Calculated properties

crystal, space group, case, functional, remark, result
elemental silicon, -, "As_i, most stable geometry for each charge state", HSE, -, "ΔE^f (q = +1, EF = Ev, hydrostatic, ΔV/V0 = -1.5%) 213 meV; ΔE^f (q = +1, EF = Ev, hydrostatic, ΔV/V0 = +1.5%) -208 meV; change in defect formation energy at -2% biaxial strain in the (001) plane, most favorable orientation, charge state +1, Fermi level at the VBM 190 meV; change in defect formation energy at +2% biaxial strain in the (001) plane, most favorable orientation, charge state +1, Fermi level at the VBM -341 meV; strain-induced shift in formation energy for the lowest-energy defect orientation, uniaxial stress along [110], -1% strain, q = +1, EF = E_VBM 93 meV; strain-induced shift in formation energy for the lowest-energy defect orientation, uniaxial stress along [110], +1% strain, q = +1, EF = E_VBM -104 meV"
beta-trisilicon tetranitride, "P6_3/m, no. 176", "Si_N–V_N pair, most stable geometry for each charge state", HSE, the supercell may bias an open shell's anisotropy; not checked against measurements, "ΔE^f (q = +1, EF = Ev, hydrostatic, ΔV/V0 = -1.5%) 242 meV; ΔE^f (q = +1, EF = Ev, hydrostatic, ΔV/V0 = +1.5%) -253 meV; formation enthalpy change of the defect in charge state +1 with -2% equibiaxial strain in the (001) plane, Fermi energy at the valence-band edge 746 meV; formation enthalpy change of the defect in charge state +1 with +2% equibiaxial strain in the (001) plane, Fermi energy at the valence-band edge -880 meV; strain-induced shift in formation energy for the lowest-energy defect orientation, uniaxial stress along [100], -1% strain, q = +1, EF = E_VBM 82 meV; strain-induced shift in formation energy for the lowest-energy defect orientation, uniaxial stress along [100], +1% strain, q = +1, EF = E_VBM -181 meV"
4H-carborundum, "P6_3mc, no. 186", "B_Si, most stable geometry for each charge state", HSE, not checked against measurements, "ΔE^f (q = -1, EF = Ev, hydrostatic, ΔV/V0 = -1.5%) -139 meV; ΔE^f (q = -1, EF = Ev, hydrostatic, ΔV/V0 = +1.5%) 133 meV; formation enthalpy change of the defect in charge state -1 with -2% equibiaxial strain in the (001) plane, Fermi energy at the valence-band edge -439 meV; formation enthalpy change of the defect in charge state -1 with +2% equibiaxial strain in the (001) plane, Fermi energy at the valence-band edge 214 meV; strain-induced shift in formation energy for the lowest-energy defect orientation, uniaxial stress along [100], -1% strain, q = -1, EF = E_VBM -135 meV; strain-induced shift in formation energy for the lowest-energy defect orientation, uniaxial stress along [100], +1% strain, q = -1, EF = E_VBM 28 meV"
monoclinic ZrO2, P21/c, "Ga on Zr's site, in its lowest form at each charge", HSE, not checked against measurements, "ΔE^f (q = -1, EF = Ev, hydrostatic, ΔV/V0 = -1.5%) -34 meV; ΔE^f (q = -1, EF = Ev, hydrostatic, ΔV/V0 = +1.5%) 45 meV; formation enthalpy change of the defect in charge state -1 with -2% equibiaxial strain in the (001) plane, Fermi energy at the valence-band edge -159 meV; formation enthalpy change of the defect in charge state -1 with +2% equibiaxial strain in the (001) plane, Fermi energy at the valence-band edge 129 meV; ΔE^f (q = -1, EF = Ev, σ ∥ [100], ε = -1%) 16 meV; ΔE^f (q = -1, EF = Ev, σ ∥ [100], ε = +1%) -13 meV"
C54 TiSi2, Fddd, B on Si's site, GGA-PBEsol, not checked against measurements, change in defect formation energy at -1.5% volumetric strain under hydrostatic deformation -85 meV; change in defect formation energy at +1.5% volumetric strain under hydrostatic deformation 81 meV; change in defect formation energy at -2% biaxial strain in the (001) plane -168 meV; change in defect formation energy at +2% biaxial strain in the (001) plane 134 meV; change in defect formation energy at -1% strain under uniaxial stress along [100] -30 meV; change in defect formation energy at +1% strain under uniaxial stress along [100] 26 meV
monoclinic HfO2, P21/c, "Y on Hf's site, in its lowest form at each charge", HSE, not checked against measurements, "ΔE^f (q = -1, EF = Ev, hydrostatic, ΔV/V0 = -1.5%) 143 meV; ΔE^f (q = -1, EF = Ev, hydrostatic, ΔV/V0 = +1.5%) -135 meV; formation enthalpy change of the defect in charge state -1 with -2% equibiaxial strain in the (001) plane, Fermi energy at the valence-band edge 343 meV; formation enthalpy change of the defect in charge state -1 with +2% equibiaxial strain in the (001) plane, Fermi energy at the valence-band edge -290 meV; ΔE^f (q = -1, EF = Ev, σ ∥ [100], ε = -1%) 78 meV; ΔE^f (q = -1, EF = Ev, σ ∥ [100], ε = +1%) -80 meV"
InGaZnO4, P2/m, "interstitial Zn, with its cations ordered, in its lowest form at each charge", HSE, the same atoms are lower as another defect; not checked against measurements, "ΔE^f (q = +2, EF = Ev, hydrostatic, ΔV/V0 = -1.5%) 343 meV; ΔE^f (q = +2, EF = Ev, hydrostatic, ΔV/V0 = +1.5%) -331 meV; formation enthalpy change of the defect in charge state +2 with -2% equibiaxial strain in the (001) plane, Fermi energy at the valence-band edge -386 meV; formation enthalpy change of the defect in charge state +2 with +2% equibiaxial strain in the (001) plane, Fermi energy at the valence-band edge 380 meV; ΔE^f (q = +2, EF = Ev, σ ∥ [100], ε = -1%) -23 meV; ΔE^f (q = +2, EF = Ev, σ ∥ [100], ε = +1%) 16 meV"
α-Al2O3, R-3c, "Nb on Al's site, in its lowest form at each charge", HSE, not checked against measurements, "ΔE^f (q = +2, EF = Ev, hydrostatic, ΔV/V0 = -1.5%) 231 meV; ΔE^f (q = +2, EF = Ev, hydrostatic, ΔV/V0 = +1.5%) -224 meV; formation enthalpy change of the defect in charge state +2 with -2% equibiaxial strain in the (001) plane, Fermi energy at the valence-band edge 613 meV; formation enthalpy change of the defect in charge state +2 with +2% equibiaxial strain in the (001) plane, Fermi energy at the valence-band edge -152 meV; strain-induced shift in formation energy for the lowest-energy defect orientation, uniaxial stress along [100], -1% strain, q = +2, EF = E_VBM 106 meV; strain-induced shift in formation energy for the lowest-energy defect orientation, uniaxial stress along [100], +1% strain, q = +2, EF = E_VBM -28 meV"